{"compound": "GaAlSb2", "space_group": "P3m1", "system": "neutral Sb vacancy (site 2 of 6), 36-atom cell", "method": "DFT (PBEsol)", "average outward displacement of the defect's nearest neighbors [Å]": -0.572, "displacement d_max of the most displaced host atom [Å]": 0.959}
{"compound": "LaYTa2O8", "space_group": "C2", "system": "neutral tantalum vacancy defect (Vac_{Ta}) (site 2 of 2), 24-atom simulation cell", "method": "DFT (PBEsol)", "average outward displacement of the defect's nearest neighbors [Å]": -0.506, "displacement d_max of the most displaced host atom [Å]": 1.840}
{"compound": "ordered In0.75Ga0.25Te0.25Se0.75", "space_group": "P3m1", "system": "neutral indium vacancy defect (Vac_{In}) (site 1 of 3), 32-atom simulation cell", "method": "PBE+D3(BJ)", "average outward displacement of the defect's nearest neighbors [Å]": -0.738, "displacement d_max of the most displaced host atom [Å]": 1.330}
{"compound": "Sn2Ge5Si5", "space_group": "P3m1", "system": "neutral silicon antisite on the germanium site (Si_{Ge}) (site 2 of 5), 36-atom simulation cell", "method": "DFT (PBE)", "average outward displacement of the defect's nearest neighbors [Å]": -0.046, "displacement d_max of the most displaced host atom [Å]": 0.059}
{"compound": "GeSi5", "space_group": "P-3m1", "system": "neutral germanium antisite on the silicon site (Ge_{Si}) (site 1 of 5), 48-atom simulation cell", "method": "DFT (PBE)", "average outward displacement of the defect's nearest neighbors [Å]": 0.038, "displacement d_max of the most displaced host atom [Å]": 0.046}
{"compound": "RuBr3", "space_group": "P63/mcm", "system": "neutral ruthenium vacancy defect (Vac_{Ru}), (0001)-oriented, in-plane biaxial strain of +1.2%, supercell size 24 atoms", "method": "rev-vdW-DF2", "average outward displacement of the defect's nearest neighbors [Å]": -0.073, "displacement d_max of the most displaced host atom [Å]": 0.272}
{"compound": "ordered Hf0.75Zr0.25O2", "space_group": "Pmm2", "system": "neutral hafnium vacancy defect (Vac_{Hf}) (site 1 of 2), 24-atom simulation cell", "method": "DFT (PBE)", "average outward displacement of the defect's nearest neighbors [Å]": 0.196, "displacement d_max of the most displaced host atom [Å]": 0.358}
{"compound": "SnSi5C6", "space_group": "P3m1", "system": "neutral carbon antisite on the silicon site (C_{Si}) (site 3 of 5), 48-atom simulation cell", "method": "DFT (PBE)", "average outward displacement of the defect's nearest neighbors [Å]": -0.187, "displacement d_max of the most displaced host atom [Å]": 0.223}
{"compound": "AgInCr2O8", "space_group": "I-4", "system": "neutral Ag-on-Cr antisite (site 2 of 2), 24-atom cell", "method": "DFT (PBE)", "remark": "doubtful", "average outward displacement of the defect's nearest neighbors [Å]": 0.337, "displacement d_max of the most displaced host atom [Å]": 0.593}
{"compound": "spinel Co2SiO4", "system": "neutral silicon antisite on the cobalt site (Si_{Co}), 28-atom simulation cell", "method": "DFT (PBE)", "average outward displacement of the defect's nearest neighbors [Å]": -0.241, "displacement d_max of the most displaced host atom [Å]": 0.430}
{"compound": "Mg6LuSc", "space_group": "P-6m2", "system": "neutral magnesium vacancy defect (Vac_{Mg}) (site 1 of 2), 24-atom simulation cell", "method": "DFT (PBEsol)", "average outward displacement of the defect's nearest neighbors [Å]": -0.009, "displacement d_max of the most displaced host atom [Å]": 0.112}
{"compound": "PtAu", "space_group": "R-3m", "system": "neutral gold vacancy defect (Vac_{Au}), 32-atom simulation cell", "method": "DFT (r2SCAN)", "average outward displacement of the defect's nearest neighbors [Å]": -0.060, "displacement d_max of the most displaced host atom [Å]": 0.087}
{"compound": "ordered W0.5Mo0.5S2", "space_group": "P-6m2", "system": "neutral tungsten antisite on the molybdenum site (W_{Mo}), 24-atom simulation cell", "method": "PBE+D3(BJ)", "average outward displacement of the defect's nearest neighbors [Å]": 0.002, "displacement d_max of the most displaced host atom [Å]": 0.005}
{"compound": "CdO", "space_group": "Imm2", "system": "neutral cadmium vacancy defect (Vac_{Cd}), (110)-oriented, in-plane biaxial strain of -1%, supercell size 32 atoms", "method": "DFT (PBEsol)", "average outward displacement of the defect's nearest neighbors [Å]": 0.212, "displacement d_max of the most displaced host atom [Å]": 0.225}
{"compound": "ordered Zr0.5Ti0.5Si", "space_group": "Pmn21", "system": "neutral silicon vacancy defect (Vac_{Si}) (next to 2 Si, 4 Ti and 3 Zr), 32-atom simulation cell", "method": "DFT (PBEsol)", "average outward displacement of the defect's nearest neighbors [Å]": -0.014, "displacement d_max of the most displaced host atom [Å]": 0.105}
{"compound": "Al2PSb", "space_group": "P-4m2", "system": "neutral Sb vacancy, 32-atom cell", "method": "DFT (PBE)", "average outward displacement of the defect's nearest neighbors [Å]": -0.431, "displacement d_max of the most displaced host atom [Å]": 0.648}
{"compound": "InGa4AlN6", "space_group": "P3m1", "system": "neutral nitrogen vacancy defect (Vac_{N}) (site 2 of 6), 36-atom simulation cell", "method": "DFT (PBE)", "average outward displacement of the defect's nearest neighbors [Å]": -0.042, "displacement d_max of the most displaced host atom [Å]": 0.083}
{"compound": "ordered AlP0.5As0.5", "space_group": "R3m", "system": "neutral aluminum antisite on the phosphorus site (Al_{P}), +4.5% equibiaxial strain in (0001) ∥ cubic {111}, supercell size: 28 atoms", "method": "DFT (PBEsol)", "average outward displacement of the defect's nearest neighbors [Å]": 0.158, "displacement d_max of the most displaced host atom [Å]": 0.241}
{"compound": "ordered TiSi0.5Ge0.5", "space_group": "C2/m", "system": "neutral titanium antisite on the germanium site (Ti_{Ge}), +2.4% biaxial strain in the (001) plane of the ordered structure, 36-atom supercell", "method": "DFT (PBE)", "average outward displacement of the defect's nearest neighbors [Å]": -0.041, "displacement d_max of the most displaced host atom [Å]": 0.422}
{"compound": "ordered Ge0.75Si0.25", "space_group": "Cm", "system": "neutral germanium vacancy defect (Vac_{Ge}) (site 1 of 9), 36-atom simulation cell", "method": "DFT (PBE)", "average outward displacement of the defect's nearest neighbors [Å]": -0.268, "displacement d_max of the most displaced host atom [Å]": 0.406}
{"compound": "ThRu2Ge2", "space_group": "I4/mmm", "system": "neutral ruthenium antisite on the thorium site (Ru_{Th}), 25-atom simulation cell", "method": "DFT (r2SCAN)", "average outward displacement of the defect's nearest neighbors [Å]": 0.010, "displacement d_max of the most displaced host atom [Å]": 0.167}
{"compound": "ordered Hf0.5Zr0.5NF", "space_group": "P-4m2", "system": "neutral hafnium vacancy defect (Vac_{Hf}), 24-atom simulation cell", "method": "DFT (PBEsol)", "average outward displacement of the defect's nearest neighbors [Å]": 0.135, "displacement d_max of the most displaced host atom [Å]": 0.557}
{"compound": "PbAl2SnO6", "space_group": "R3", "system": "neutral Al vacancy (site 2 of 2), 40-atom cell", "method": "DFT (PBE)", "average outward displacement of the defect's nearest neighbors [Å]": 0.232, "displacement d_max of the most displaced host atom [Å]": 0.375}
{"compound": "Mg2CdZn3O6", "space_group": "P3m1", "system": "neutral zinc antisite on the cadmium site (Zn_{Cd}), 48-atom simulation cell", "method": "DFT (PBEsol)", "average outward displacement of the defect's nearest neighbors [Å]": -0.105, "displacement d_max of the most displaced host atom [Å]": 0.115}
{"compound": "Sc2GaN3", "space_group": "Immm", "system": "neutral gallium antisite on the scandium site (Ga_{Sc}), 30-atom simulation cell", "method": "DFT (PBE)", "average outward displacement of the defect's nearest neighbors [Å]": -0.031, "displacement d_max of the most displaced host atom [Å]": 0.058}
{"compound": "Fe7Co", "space_group": "I4/mmm", "system": "neutral cobalt vacancy defect (Vac_{Co}), (001)-oriented, in-plane biaxial strain of -2.4%, supercell size 32 atoms", "method": "DFT (PBEsol)", "average outward displacement of the defect's nearest neighbors [Å]": -0.068, "displacement d_max of the most displaced host atom [Å]": 0.068}
{"compound": "fcc Pd", "system": "neutral palladium vacancy (Vac_{Pd}), 27-atom simulation cell", "method": "DFT (PBEsol)", "average outward displacement of the defect's nearest neighbors [Å]": -0.041, "displacement d_max of the most displaced host atom [Å]": 0.041}
{"compound": "TiCuAl4", "space_group": "Cmmm", "system": "neutral aluminum vacancy defect (Vac_{Al}) (site 3 of 5), 24-atom simulation cell", "method": "DFT (r2SCAN)", "average outward displacement of the defect's nearest neighbors [Å]": -0.017, "displacement d_max of the most displaced host atom [Å]": 0.207}
{"compound": "MgPb3O4", "space_group": "P4mm", "system": "neutral lead vacancy defect (Vac_{Pb}) (site 1 of 3), 32-atom simulation cell", "method": "rev-vdW-DF2", "average outward displacement of the defect's nearest neighbors [Å]": 0.190, "displacement d_max of the most displaced host atom [Å]": 0.193}
{"compound": "WC-type TaC", "space_group": "P-6m2", "system": "neutral C vacancy, 36-atom cell", "method": "DFT-LDA", "average outward displacement of the defect's nearest neighbors [Å]": 0.061, "displacement d_max of the most displaced host atom [Å]": 0.068}
{"compound": "ordered In0.5Ga0.5As0.5Sb0.5", "space_group": "Pmm2", "system": "neutral arsenic antisite on the antimony site (As_{Sb}), 32-atom simulation cell", "method": "DFT (PBEsol)", "average outward displacement of the defect's nearest neighbors [Å]": -0.133, "displacement d_max of the most displaced host atom [Å]": 0.135}
{"compound": "ordered W0.5Mo0.5PCl", "space_group": "P3m1", "system": "neutral molybdenum antisite on the tungsten site (Mo_{W}), (0001)-oriented, in-plane biaxial strain of +2.25%, supercell size 24 atoms", "method": "PBE+D3(BJ)", "average outward displacement of the defect's nearest neighbors [Å]": 0.000, "displacement d_max of the most displaced host atom [Å]": 0.015}